According to PBEsol0, RbCrS2 [R3m] has a C44 of 34.17 GPa, a maximum local spin moment of 3.017 μB, a Hill-averaged Poisson ratio of 0.246, an isotropic aggregate V_P of 5.352 km/s, a polycrystalline transverse sound velocity of 3.107 km/s and a θ_D from the mean sound velocity of 372.9 K.
According to PET-OMAD-S (machine-learned potential), Mg4GaSn [P4/mmm] has a C44 of 22.34 GPa, a Hill-averaged Poisson ratio of 0.288, an isotropic aggregate V_P of 4.523 km/s, a polycrystalline transverse sound velocity of 2.470 km/s and a θ_D from the mean sound velocity of 284.5 K.
According to SevenNet-l3i5 (machine-learned potential), BiHfLaO6 [P312, trigonal] has a C44 of 48.40 GPa, a Hill-averaged Poisson ratio of 0.328, an isotropic aggregate V_P of 4.853 km/s, a polycrystalline transverse sound velocity of 2.455 km/s and a θ_D from the mean sound velocity of 328.7 K.
According to PET-MAD-S 1.6+D3(BJ) (machine-learned potential), CsMg4PAs2 [P4/mmm] has a C44 of 16.53 GPa, a Hill-averaged Poisson ratio of 0.189, an isotropic aggregate V_P of 4.443 km/s, a polycrystalline transverse sound velocity of 2.752 km/s and a θ_D from the mean sound velocity of 306.8 K.
At the PET-OMAD-S (machine-learned potential) level, AlCaPt [P-62m, hexagonal] shows a C44 of 43.44 GPa, a Hill-averaged Poisson ratio of 0.328, an isotropic aggregate V_P of 4.273 km/s, a polycrystalline transverse sound velocity of 2.162 km/s and a θ_D from the mean sound velocity of 269.3 K.
According to PET-OMAD-S (machine-learned potential), In4NAs2P [R3m] has a C44 of 22.65 GPa, a Hill-averaged Poisson ratio of 0.323, a Vickers hardness (empirical model) of 3.990 GPa, an isotropic aggregate V_P of 4.234 km/s, a polycrystalline transverse sound velocity of 2.167 km/s and a θ_D from the mean sound velocity of 250.1 K.
At the SevenNet-l3i5 (machine-learned potential) level, LaMgNi2 [R-3m, rhombohedral] shows a C44 of 24.59 GPa, a Hill-averaged Poisson ratio of 0.321, an isotropic aggregate V_P of 3.870 km/s, a polycrystalline transverse sound velocity of 1.988 km/s and a θ_D from the mean sound velocity of 245.9 K.
At the PET-OMat-S (machine-learned potential) level, Ru2GeSn [P4/mmm] shows a C44 of 29.80 GPa, a Hill-averaged Poisson ratio of 0.372, an isotropic aggregate V_P of 4.877 km/s, a polycrystalline transverse sound velocity of 2.199 km/s and a θ_D from the mean sound velocity of 296.0 K.